Relaxed structures from a DFT study of these cases:
- a Si vacancy with added H near the interface of SiO2 on the polar faces of 4H-SiC
- a Si vacancy near the interface of SiO2 on the polar faces of 4H-SiC

They can include metastable forms and reference structures, such as a clean host or a free molecule. Learned potentials proposed many of the starting structures, and made any amorphous part.

A periodic cell (C91H9O63Si119, charge -1, net moment 2 μB), relaxed in HSE06:
282
Lattice="11.0972 0 0 -0.4268 11.089 0 -0.8096 0.6209 25.9901" pbc="T T T"
C 4.059 4.618 0.506
C 4.938 1.613 0.632
C 3.168 7.618 0.648
C 7.955 1.043 0.735
C 0.962 5.291 0.728
C 6.149 6.854 0.716
C 8.263 9.027 0.705
C 10.843 0.106 0.778
C 1.878 2.371 0.764
C 10.002 3.045 0.798
C 7.023 3.882 0.792
C 9.176 6.06 0.812
C 0.174 8.282 0.813
C 5.3 9.806 0.784
C 2.311 10.552 0.765
Si 3.625 2.88 1.224
Si 2.746 5.84 1.171
Si 5.727 5.12 1.303
Si 4.871 8.077 1.343
Si 7.025 10.321 1.274
Si 1.451 0.652 1.386
Si 6.586 2.165 1.356
Si 0.597 3.57 1.389
Si 8.727 4.312 1.399
Si -0.235 6.576 1.442
Si 7.845 7.316 1.353
Si 1.887 8.811 1.351
Si 9.97 9.492 1.382
Si 4.028 11.033 1.36
Si 9.624 1.358 1.502
C 2.735 5.831 3.124
C 6.577 2.142 3.24
C 3.607 2.885 3.156
C 5.711 5.103 3.2
C 7.861 7.312 3.236
C 4.863 8.065 3.224
C 1.888 8.797 3.237
C 7.018 10.305 3.193
C 4.02 11.027 3.241
C 1.453 0.659 3.264
C 9.585 1.379 3.336
C 0.603 3.598 3.266
C 8.72 4.349 3.269
C -0.237 6.562 3.293
C 9.982 9.512 3.263
Si 5.291 3.377 3.843
Si 2.326 4.113 3.818
Si 4.43 6.332 3.824
Si 6.576 8.564 3.837
Si 6.153 0.42 3.863
Si 3.168 1.169 3.856
Si 0.193 1.886 3.924
Si 8.28 2.623 3.892
Si 10.429 4.834 3.895
Si 7.42 5.587 3.856
Si 1.481 7.062 3.851
Si 9.565 7.795 3.891
Si 3.589 9.299 3.866
Si 0.6 10.018 3.883
Si 8.708 10.742 3.901
C 5.287 3.37 5.74
C 2.32 4.114 5.728
C 7.418 5.587 5.744
C 4.427 6.334 5.724
C 1.47 7.064 5.744
C 6.566 8.557 5.733
C 6.145 0.407 5.752
C 3.159 1.164 5.757
C 0.177 1.889 5.796
C 8.273 2.621 5.769
C 10.421 4.84 5.77
C 9.561 7.798 5.77
C 3.58 9.297 5.757
C 0.594 10.022 5.774
C 8.7 10.745 5.779
Si 1.455 0.66 6.407
Si 9.554 1.385 6.388
Si 6.56 2.128 6.376
Si 3.587 2.883 6.386
Si 0.616 3.62 6.383
Si 8.704 4.351 6.371
Si 5.702 5.101 6.355
Si 2.735 5.832 6.379
Si -0.239 6.57 6.372
Si 7.84 7.32 6.362
Si 4.857 8.059 6.366
Si 1.878 8.791 6.388
Si 9.984 9.523 6.403
Si 6.99 10.269 6.396
Si 4.01 11.018 6.389
C 8.703 4.347 8.243
C 5.692 5.103 8.232
C -0.241 6.576 8.244
C 7.831 7.325 8.233
C 1.445 0.662 8.294
C 9.547 1.381 8.256
C 6.55 2.118 8.254
C 3.58 2.878 8.28
C 0.614 3.622 8.259
C 2.722 5.83 8.271
C 4.85 8.058 8.255
C 1.867 8.792 8.273
C 9.977 9.527 8.284
C 6.983 10.273 8.282
C 4.001 11.015 8.28
Si 6.961 3.852 8.828
Si 9.134 6.104 8.82
Si 7.844 0.911 8.917
Si 4.849 1.645 8.938
Si 1.877 2.394 8.929
Si 10.01 3.094 8.853
Si 3.998 4.601 8.914
Si 1.016 5.34 8.921
Si 6.128 6.824 8.874
Si 3.144 7.557 8.901
Si 0.159 8.293 8.911
Si 8.261 9.04 8.909
Si 5.275 9.78 8.915
Si 2.298 10.515 8.917
Si -0.699 11.255 8.919
C 10.02 3.077 10.71
C 6.948 3.846 10.671
C 9.129 6.106 10.66
C 7.843 0.918 10.818
C 1.869 2.401 10.83
C 3.996 4.604 10.815
C 1.004 5.338 10.832
C 6.116 6.824 10.758
C 3.129 7.557 10.787
C 0.142 8.288 10.801
C 8.248 9.038 10.802
C 5.269 9.782 10.81
C 2.289 10.517 10.801
C -0.71 11.257 10.81
C 4.842 1.646 10.857
Si 8.698 4.342 11.089
Si 1.431 0.665 11.414
Si 6.57 2.164 11.438
Si 5.732 5.09 11.374
Si -0.309 6.558 11.431
Si 7.829 7.285 11.364
Si 4.843 8.053 11.415
Si 1.848 8.792 11.421
Si 9.96 9.527 11.428
Si 6.974 10.28 11.446
Si 9.548 1.41 11.473
Si 3.563 2.895 11.499
Si 0.565 3.613 11.47
Si 2.721 5.839 11.457
Si 3.985 10.993 11.479
C 8.721 4.291 12.809
C 5.78 5.073 13.242
C 7.993 7.082 13.189
C 1.432 0.667 13.265
C 6.581 2.195 13.345
C -0.341 6.536 13.346
C 4.646 7.994 13.262
C 1.81 8.798 13.289
C 9.948 9.543 13.305
C 6.972 10.367 13.318
C 0.528 3.615 13.422
C 2.74 5.848 13.358
C 3.982 10.985 13.394
C 9.548 1.425 13.453
C 3.544 2.915 13.454
H 6.699 9.372 13.703
Si 7.597 5.372 13.79
Si 8.323 2.849 13.874
Si 5.312 3.415 13.941
Si 10.152 4.778 13.857
Si 4.535 6.286 13.918
Si 1.382 7.07 13.913
Si 9.492 7.821 13.921
Si 0.557 10.039 13.895
Si 6.12 0.476 13.965
Si 3.122 1.14 13.956
Si 0.189 1.86 14.006
Si 3.494 9.231 14.026
Si 8.667 10.752 13.993
Si 2.213 4.189 14.051
C 8.672 4.367 15.127
H 1.249 7.149 15.364
O 4.816 6.162 15.53
O 9.207 7.935 15.51
O 0.629 10.206 15.533
O 6.035 0.602 15.566
O 2.932 1.01 15.58
O 5.51 3.642 15.557
O 3.304 8.958 15.628
O 8.621 10.488 15.607
O 0.421 1.643 15.659
O 1.996 4.481 15.668
Si 1.521 0.521 16.231
H 8.64 4.41 16.211
Si 8.405 9.059 16.405
Si 5.213 4.92 16.508
O 6.872 8.719 16.671
Si 6.267 0.95 17.12
H 10.422 1.751 17.054
Si 2.436 5.146 17.095
O 2.503 6.753 17.066
Si 3.174 8.246 17.107
O 7.502 1.991 17.274
O 3.912 4.574 17.395
O 6.319 5.247 17.626
O 4.937 1.697 17.693
O 4.65 8.19 17.684
O 9.196 9.021 17.823
O 1.263 11.468 17.82
O 10.047 1.543 17.918
O 6.175 10.699 17.892
O 2.136 9.069 18.04
Si 5.949 9.075 18.209
O 1.556 4.596 18.335
Si 8.673 2.227 18.362
O 8.872 3.836 18.509
O 9.142 6.508 18.727
Si 1.607 10.305 18.937
Si 8.634 8.039 18.988
O 7.04 8.178 19.09
Si 4.625 2.287 19.168
Si 5.951 5.108 19.241
O 3.048 2.62 19.34
O 5.479 3.594 19.525
Si 8.808 5.124 19.485
Si 1.938 3.728 19.663
H 4.949 6.079 19.671
O 5.099 9.546 19.671
O 8.242 1.537 19.763
O 0.245 10.059 19.767
O 7.318 5.28 20.087
O 2.723 10.638 20.061
O 5.115 1.159 20.198
O 0.581 3.027 20.2
O 9.286 8.521 20.379
Si 4.325 10.678 20.439
O 9.837 4.869 20.702
O 2.465 4.701 20.88
Si -0.868 9.716 20.875
Si 8.739 1.18 21.25
Si -0.46 3.604 21.306
O 9.309 10.988 21.28
O 9.616 2.454 21.753
O 1.076 6.719 21.8
O 4.723 10.577 22.036
O 7.431 0.963 22.203
Si 1.684 5.263 22.182
O -0.138 9.092 22.193
O 0.465 4.218 22.512
Si 0.221 7.655 22.802
Si 5.672 11.49 22.969
O 9.984 6.815 23.236
O 2.572 5.486 23.519
O 5.178 1.487 23.738
O 8.825 4.465 24.123
O 1.159 7.873 24.113
O 4.178 3.68 24.242
O 9.735 2.027 24.349
O 5.096 5.987 24.335
O 3.94 8.182 24.297
O 6.676 8.244 24.311
O 2.373 10.106 24.349
O 6.185 10.663 24.263
O 2.625 1.582 24.379
O 8.723 10.363 24.365
O -0.004 11.267 24.352
Si 9.59 5.879 24.483
Si 3.709 5.15 24.613
Si 4.106 2.166 24.714
Si 5.32 7.511 24.838
Si 2.447 8.556 24.792
Si 7.31 9.679 24.835
Si 1.498 11.321 24.91
Si 9.626 11.627 24.905
Si 8.775 3.124 25.061
O 7.411 2.161 25.35
O -0.109 5.645 25.312
O 8.552 6.758 25.373
H 0.981 2.997 25.66
H 6.243 4.491 25.688
H -0.657 8.858 25.709
H 4.465 10.436 25.681

A periodic cell (C91H9O63Si119, charge -2, net moment 1 μB), relaxed in HSE06:
282
Lattice="11.0972 0 0 -0.4268 11.089 0 -0.8096 0.6209 25.9901" pbc="T T T"
C 4.058 4.62 0.505
C 4.938 1.614 0.632
C 3.167 7.619 0.648
C 7.955 1.044 0.735
C 0.962 5.292 0.728
C 6.148 6.855 0.715
C 8.262 9.029 0.704
C 10.843 0.107 0.777
C 1.878 2.372 0.763
C 10.002 3.047 0.797
C 7.023 3.884 0.79
C 9.176 6.062 0.811
C 0.173 8.283 0.812
C 5.3 9.807 0.783
C 2.31 10.554 0.764
Si 3.625 2.881 1.226
Si 2.746 5.841 1.174
Si 5.727 5.121 1.305
Si 4.87 8.079 1.346
Si 7.025 10.322 1.277
Si 1.451 0.653 1.389
Si 6.587 2.167 1.359
Si 0.597 3.571 1.392
Si 8.727 4.314 1.401
Si -0.235 6.577 1.443
Si 7.845 7.318 1.355
Si 1.886 8.812 1.353
Si 9.97 9.494 1.385
Si 4.028 11.034 1.363
Si 9.623 1.359 1.504
C 2.735 5.833 3.123
C 6.577 2.143 3.239
C 3.607 2.886 3.155
C 5.711 5.104 3.199
C 7.86 7.313 3.235
C 4.863 8.066 3.222
C 1.887 8.799 3.236
C 7.018 10.307 3.192
C 4.019 11.028 3.239
C 1.452 0.66 3.264
C 9.585 1.38 3.335
C 0.603 3.599 3.265
C 8.719 4.35 3.268
C -0.238 6.564 3.292
C 9.982 9.513 3.262
Si 5.291 3.378 3.846
Si 2.325 4.115 3.822
Si 4.429 6.333 3.828
Si 6.575 8.565 3.842
Si 6.153 0.421 3.867
Si 3.168 1.17 3.86
Si 0.193 1.887 3.928
Si 8.28 2.625 3.896
Si 10.429 4.836 3.898
Si 7.42 5.588 3.86
Si 1.48 7.064 3.855
Si 9.564 7.797 3.895
Si 3.588 9.3 3.87
Si 0.599 10.019 3.887
Si 8.708 10.743 3.905
C 5.287 3.371 5.738
C 2.319 4.115 5.726
C 7.417 5.588 5.743
C 4.426 6.335 5.722
C 1.469 7.066 5.743
C 6.565 8.559 5.732
C 6.144 0.408 5.751
C 3.158 1.164 5.756
C 0.176 1.89 5.795
C 8.273 2.623 5.768
C 10.42 4.842 5.769
C 9.561 7.8 5.769
C 3.58 9.298 5.755
C 0.593 10.023 5.773
C 8.699 10.746 5.778
Si 1.455 0.66 6.413
Si 9.554 1.386 6.393
Si 6.559 2.128 6.38
Si 3.586 2.884 6.391
Si 0.616 3.622 6.388
Si 8.703 4.353 6.376
Si 5.701 5.103 6.36
Si 2.735 5.834 6.386
Si -0.24 6.572 6.378
Si 7.839 7.321 6.369
Si 4.856 8.06 6.374
Si 1.878 8.792 6.395
Si 9.983 9.524 6.41
Si 6.989 10.269 6.404
Si 4.01 11.018 6.396
C 8.702 4.348 8.241
C 5.691 5.104 8.229
C -0.242 6.577 8.243
C 7.829 7.327 8.232
C 1.444 0.663 8.294
C 9.547 1.382 8.255
C 6.549 2.119 8.251
C 3.579 2.878 8.279
C 0.614 3.623 8.258
C 2.722 5.831 8.269
C 4.848 8.059 8.252
C 1.867 8.793 8.271
C 9.976 9.528 8.285
C 6.982 10.274 8.282
C 4.001 11.015 8.279
Si 6.959 3.854 8.831
Si 9.132 6.107 8.827
Si 7.842 0.912 8.922
Si 4.849 1.645 8.942
Si 1.876 2.395 8.935
Si 10.01 3.096 8.857
Si 3.997 4.604 8.92
Si 1.017 5.343 8.928
Si 6.124 6.826 8.886
Si 3.145 7.558 8.916
Si 0.16 8.295 8.919
Si 8.259 9.04 8.919
Si 5.273 9.776 8.93
Si 2.299 10.514 8.924
Si -0.7 11.255 8.925
C 10.02 3.078 10.709
C 6.947 3.848 10.667
C 9.125 6.111 10.66
C 7.843 0.921 10.815
C 1.868 2.402 10.83
C 3.994 4.605 10.813
C 1.004 5.34 10.832
C 6.113 6.823 10.754
C 3.137 7.56 10.782
C 0.143 8.29 10.802
C 8.246 9.039 10.806
C 5.269 9.78 10.811
C 2.289 10.517 10.801
C -0.711 11.258 10.811
C 4.842 1.648 10.853
Si 8.696 4.346 11.09
Si 1.434 0.662 11.418
Si 6.569 2.167 11.439
Si 5.731 5.096 11.378
Si -0.313 6.561 11.434
Si 7.815 7.286 11.382
Si 1.858 8.784 11.429
Si 9.958 9.526 11.435
Si 9.547 1.412 11.476
Si 3.564 2.897 11.502
Si 0.565 3.616 11.475
Si 2.725 5.85 11.468
Si 4.851 8.05 11.494
Si 6.97 10.281 11.454
Si 3.992 10.989 11.482
C 8.718 4.293 12.807
C 5.774 5.076 13.239
C 7.966 7.1 13.2
C 1.433 0.664 13.267
C 6.578 2.201 13.342
C -0.347 6.541 13.346
C 4.787 8.023 13.296
C 1.824 8.796 13.292
C 9.951 9.545 13.309
C 6.984 10.387 13.318
C 0.526 3.615 13.424
C 2.739 5.841 13.361
C 3.988 10.981 13.386
C 9.55 1.43 13.453
C 3.542 2.911 13.45
H 6.669 9.39 13.667
Si 7.588 5.385 13.776
Si 3.131 1.129 13.949
Si 8.319 2.855 13.869
Si 5.308 3.426 13.932
Si 10.147 4.783 13.853
Si 4.554 6.355 13.892
Si 1.388 7.07 13.906
Si 9.476 7.822 13.917
Si 0.572 10.025 13.893
Si 6.122 0.476 13.953
Si 0.191 1.86 14.003
Si 2.216 4.196 14.043
Si 3.567 9.169 13.989
Si 8.668 10.756 13.99
C 8.666 4.374 15.12
H 1.242 7.143 15.358
O 4.793 6.153 15.521
O 9.216 7.939 15.515
O 0.633 10.201 15.534
O 6.038 0.606 15.559
O 2.936 1.011 15.577
O 5.505 3.632 15.554
O 3.312 8.94 15.61
O 8.626 10.495 15.611
O 0.42 1.639 15.66
O 1.999 4.469 15.67
Si 1.527 0.517 16.22
H 8.634 4.418 16.203
Si 8.416 9.065 16.402
Si 5.205 4.921 16.486
O 6.888 8.726 16.695
H 10.422 1.73 17.043
Si 6.261 0.95 17.109
Si 2.445 5.145 17.085
O 2.509 6.751 17.077
Si 3.188 8.243 17.082
O 7.494 1.994 17.279
O 3.917 4.57 17.4
O 6.317 5.242 17.611
O 4.931 1.696 17.691
O 4.656 8.194 17.692
O 9.208 9.026 17.827
O 1.266 11.469 17.814
O 10.045 1.54 17.912
O 6.163 10.706 17.896
O 2.151 9.069 18.029
Si 5.959 9.075 18.203
O 1.561 4.597 18.332
Si 8.673 2.225 18.353
O 8.878 3.833 18.511
O 9.145 6.508 18.726
Si 1.619 10.301 18.919
Si 8.64 8.041 18.983
O 7.049 8.185 19.104
Si 4.625 2.288 19.163
Si 5.945 5.108 19.219
O 3.048 2.617 19.35
O 5.478 3.594 19.525
Si 8.802 5.124 19.478
Si 1.94 3.731 19.656
H 4.947 6.078 19.657
O 5.113 9.545 19.683
O 8.247 1.537 19.761
O 0.26 10.055 19.764
O 7.31 5.28 20.074
O 2.73 10.64 20.052
O 5.118 1.164 20.199
O 0.58 3.034 20.196
O 9.301 8.513 20.377
Si 4.331 10.681 20.432
O 9.825 4.869 20.705
O 2.464 4.7 20.881
Si -0.857 9.714 20.865
Si 8.745 1.176 21.243
Si -0.464 3.606 21.3
O 9.316 10.985 21.273
O 9.622 2.449 21.754
O 1.076 6.719 21.8
O 4.719 10.584 22.037
O 7.438 0.96 22.201
Si 1.682 5.262 22.179
O -0.132 9.095 22.193
O 0.46 4.22 22.509
Si 0.222 7.657 22.799
Si 5.674 11.493 22.964
O 9.984 6.818 23.237
O 2.568 5.484 23.519
O 5.184 1.493 23.738
O 8.826 4.466 24.123
O 1.159 7.873 24.112
O 4.177 3.682 24.242
O 9.736 2.03 24.35
O 5.093 5.99 24.333
O 3.938 8.184 24.297
O 6.674 8.247 24.311
O 2.37 10.106 24.349
O 6.185 10.665 24.259
O 2.629 1.581 24.377
O 8.723 10.366 24.365
O -0.003 11.271 24.352
Si 9.591 5.881 24.482
Si 3.707 5.152 24.613
Si 4.109 2.167 24.715
Si 5.319 7.513 24.84
Si 2.445 8.557 24.794
Si 7.309 9.682 24.835
Si 1.498 11.322 24.911
Si 9.626 11.629 24.906
Si 8.776 3.126 25.063
O 7.412 2.163 25.349
O -0.109 5.647 25.311
O 8.55 6.758 25.371
H 0.98 2.999 25.66
H 6.243 4.493 25.687
H -0.657 8.859 25.708
H 4.466 10.438 25.68

A periodic cell (C91H9O63Si119, charge -3), relaxed in HSE06:
282
Lattice="11.0972 0 0 -0.4268 11.089 0 -0.8096 0.6209 25.9901" pbc="T T T"
C 4.058 4.62 0.507
C 4.939 1.614 0.633
C 3.167 7.619 0.649
C 7.955 1.045 0.737
C 0.962 5.292 0.73
C 6.148 6.855 0.716
C 8.262 9.029 0.705
C 10.843 0.107 0.778
C 1.878 2.373 0.764
C 10.003 3.047 0.798
C 7.024 3.884 0.791
C 9.176 6.062 0.812
C 0.173 8.283 0.813
C 5.3 9.807 0.783
C 2.311 10.554 0.765
Si 3.625 2.881 1.23
Si 2.746 5.841 1.18
Si 5.727 5.122 1.309
Si 4.87 8.079 1.35
Si 7.025 10.322 1.281
Si 1.451 0.654 1.393
Si 6.587 2.167 1.363
Si 0.598 3.571 1.396
Si 8.727 4.315 1.405
Si -0.235 6.577 1.447
Si 7.845 7.319 1.359
Si 1.886 8.812 1.357
Si 9.97 9.494 1.388
Si 4.029 11.034 1.367
Si 9.623 1.36 1.508
C 2.735 5.833 3.124
C 6.577 2.144 3.24
C 3.607 2.886 3.155
C 5.711 5.104 3.199
C 7.861 7.313 3.235
C 4.863 8.066 3.223
C 1.888 8.799 3.236
C 7.018 10.307 3.192
C 4.02 11.028 3.24
C 1.453 0.66 3.264
C 9.585 1.38 3.335
C 0.603 3.6 3.265
C 8.72 4.351 3.268
C -0.238 6.564 3.293
C 9.982 9.514 3.262
Si 2.326 4.114 3.828
Si 4.43 6.334 3.834
Si 6.575 8.565 3.848
Si 6.153 0.421 3.872
Si 3.168 1.17 3.866
Si 0.194 1.887 3.932
Si 8.28 2.625 3.901
Si 5.291 3.378 3.852
Si 10.429 4.836 3.904
Si 7.42 5.589 3.866
Si 1.48 7.064 3.861
Si 9.564 7.797 3.901
Si 3.589 9.3 3.876
Si 0.599 10.019 3.892
Si 8.708 10.743 3.91
C 5.286 3.372 5.738
C 2.32 4.115 5.726
C 7.418 5.589 5.744
C 4.427 6.336 5.723
C 1.469 7.065 5.744
C 6.566 8.558 5.733
C 6.145 0.408 5.751
C 3.159 1.165 5.757
C 0.178 1.89 5.794
C 8.273 2.623 5.768
C 10.42 4.842 5.77
C 9.56 7.8 5.771
C 3.58 9.297 5.756
C 0.593 10.023 5.773
C 8.699 10.746 5.778
Si 1.455 0.66 6.419
Si 9.555 1.386 6.399
Si 6.559 2.129 6.386
Si 3.587 2.884 6.398
Si 0.616 3.621 6.395
Si 8.703 4.353 6.384
Si 5.702 5.104 6.369
Si 2.735 5.833 6.392
Si -0.24 6.572 6.386
Si 7.838 7.321 6.378
Si 4.857 8.061 6.384
Si 1.879 8.792 6.401
Si 9.983 9.524 6.417
Si 6.989 10.269 6.412
Si 4.011 11.018 6.404
C 6.548 2.12 8.247
C 8.703 4.349 8.243
C 5.691 5.105 8.232
C -0.243 6.576 8.246
C 7.829 7.327 8.235
C 1.445 0.663 8.294
C 9.549 1.381 8.251
C 3.58 2.878 8.28
C 0.615 3.622 8.259
C 2.722 5.83 8.269
C 4.849 8.059 8.255
C 1.867 8.793 8.27
C 9.976 9.528 8.285
C 6.982 10.274 8.281
C 4.002 11.014 8.28
Si 6.958 3.852 8.839
Si 9.13 6.109 8.839
Si 7.843 0.914 8.93
Si 1.877 2.393 8.942
Si 10.01 3.092 8.865
Si 3.998 4.603 8.928
Si 1.017 5.342 8.934
Si 6.125 6.828 8.901
Si 3.145 7.558 8.922
Si 0.16 8.295 8.925
Si 8.257 9.043 8.934
Si 5.277 9.778 8.946
Si 2.3 10.514 8.931
Si -0.701 11.255 8.933
Si 4.851 1.644 8.951
C 10.022 3.074 10.71
C 6.946 3.845 10.671
C 9.124 6.109 10.67
C 7.843 0.919 10.797
C 1.869 2.4 10.832
C 3.995 4.604 10.816
C 1.004 5.336 10.832
C 6.118 6.825 10.765
C 3.133 7.557 10.78
C 0.143 8.289 10.801
C 8.249 9.035 10.806
C 5.27 9.778 10.813
C 2.288 10.515 10.802
C -0.711 11.257 10.812
C 4.843 1.646 10.854
Si 8.697 4.34 11.094
Si 1.432 0.659 11.424
Si 5.733 5.097 11.388
Si -0.311 6.56 11.438
Si 7.826 7.286 11.398
Si 1.856 8.783 11.435
Si 9.953 9.525 11.441
Si 9.535 1.404 11.488
Si 6.578 2.155 11.45
Si 3.568 2.894 11.507
Si 0.564 3.612 11.479
Si 2.724 5.85 11.471
Si 4.848 8.057 11.511
Si 6.97 10.27 11.524
Si 3.998 10.983 11.49
C 8.719 4.297 12.808
C 5.772 5.08 13.246
C 1.436 0.663 13.271
C 6.575 2.2 13.349
C -0.35 6.538 13.344
C 7.89 7.16 13.253
C 4.747 8.01 13.294
C 1.811 8.796 13.296
C 9.947 9.542 13.305
C 6.998 10.395 13.3
C 0.53 3.612 13.425
C 2.727 5.83 13.36
C 3.988 10.974 13.382
C 9.561 1.434 13.459
C 3.544 2.909 13.451
H 7.069 7.8 13.616
Si 7.599 5.387 13.769
Si 6.169 0.409 13.931
Si 3.142 1.121 13.945
Si 8.319 2.846 13.862
Si 5.317 3.419 13.93
Si 10.149 4.777 13.852
Si 4.532 6.355 13.884
Si 1.381 7.066 13.901
Si 9.473 7.818 13.905
Si 0.558 10.024 13.89
Si 0.186 1.857 14.003
Si 2.216 4.188 14.04
Si 3.564 9.166 13.98
Si 8.61 10.736 13.963
C 8.67 4.37 15.117
H 1.241 7.13 15.355
O 6.035 0.606 15.546
O 4.772 6.15 15.521
O 9.224 7.941 15.511
O 0.632 10.2 15.536
O 2.941 1.01 15.577
O 5.5 3.63 15.558
O 3.306 8.943 15.611
O 8.644 10.509 15.609
O 0.424 1.642 15.665
O 2.008 4.464 15.673
Si 1.529 0.517 16.21
H 8.642 4.416 16.2
Si 8.424 9.08 16.379
Si 5.201 4.922 16.478
O 6.902 8.724 16.707
H 10.413 1.698 17.029
Si 6.258 0.944 17.085
Si 2.451 5.146 17.081
O 2.51 6.752 17.087
Si 3.193 8.244 17.075
O 7.488 1.993 17.28
O 3.922 4.573 17.412
O 6.316 5.248 17.605
O 4.932 1.692 17.688
O 4.66 8.196 17.693
O 9.214 9.031 17.816
O 1.27 11.47 17.81
O 10.046 1.542 17.912
O 6.156 10.709 17.897
O 2.159 9.065 18.036
Si 5.971 9.075 18.189
Si 8.67 2.222 18.343
O 1.566 4.598 18.334
O 8.876 3.829 18.514
O 9.149 6.507 18.72
Si 1.627 10.306 18.911
Si 8.645 8.046 18.965
O 7.056 8.189 19.11
Si 4.634 2.287 19.155
Si 5.944 5.109 19.208
O 3.057 2.617 19.358
O 5.485 3.595 19.523
Si 8.8 5.125 19.47
Si 1.947 3.731 19.651
H 4.947 6.076 19.656
O 5.123 9.543 19.688
O 8.25 1.538 19.759
O 0.272 10.064 19.769
O 2.737 10.648 20.048
O 7.309 5.285 20.068
O 5.127 1.168 20.201
O 0.586 3.035 20.198
O 9.314 8.51 20.364
Si 4.339 10.683 20.424
O 9.822 4.868 20.702
O 2.466 4.7 20.884
Si -0.852 9.714 20.855
Si 8.748 1.176 21.237
Si -0.464 3.607 21.293
O 9.316 10.982 21.271
O 9.628 2.447 21.753
O 1.077 6.72 21.802
O 4.719 10.59 22.036
O 7.443 0.962 22.203
Si 1.681 5.261 22.178
O -0.135 9.095 22.192
O 0.457 4.223 22.507
Si 0.221 7.659 22.797
Si 5.676 11.496 22.959
O 9.984 6.819 23.238
O 2.565 5.483 23.521
O 5.188 1.496 23.74
O 8.826 4.466 24.124
O 1.158 7.875 24.111
O 4.176 3.682 24.243
O 5.091 5.991 24.333
O 3.937 8.184 24.299
O 6.672 8.248 24.312
O 6.186 10.666 24.257
O 2.632 1.579 24.377
O 9.738 2.031 24.352
O 2.37 10.106 24.351
O 8.723 10.367 24.366
O -0.002 11.273 24.354
Si 9.592 5.882 24.483
Si 3.704 5.152 24.616
Si 4.112 2.167 24.717
Si 5.317 7.513 24.843
Si 2.444 8.557 24.797
Si 7.307 9.684 24.837
Si 1.499 11.323 24.914
Si 9.626 11.63 24.909
Si 8.778 3.127 25.066
O 7.413 2.164 25.35
O -0.108 5.65 25.312
O 8.549 6.758 25.371
H 0.98 2.999 25.661
H 6.243 4.493 25.688
H -0.657 8.859 25.709
H 4.466 10.439 25.68
